Q: What does r2SCAN+rVV10 give for I-42d AgInS2(110) on P4/nmm PrOI(001)?
A: The work per unit area to separate the interface into two free surfaces is 0.230 J/m2, the shortest interatomic distance across the interface is 3.41 angstrom and the interface dipole potential step ΔV is 0.409 eV.